DFT results

An H atom (neighbours In at 1.76 Å (which has 4 O); nearest O at 2.41 and 2.54 Å) at an O vacancy holding two H (charge 0; as two H on metals; the missing O was bonded to 1 In, 1 Ga and 2 Zn; nearest metals Ga at 1.9 Å, Zn at 2.2 Å, In at 2.4 Å, Zn at 2.5 Å and Ga at 3.5 Å) in amorphous InGaZnO4 (cooled at 3 K/ps) was studied in HSE06 on r2SCAN geometries (remark: such values missed their lab check, which had only other elements; a learned potential made the glass), where its NQCC C_Q for ²H equals 0.056 MHz and its EFG tensor asymmetry equals 0.07.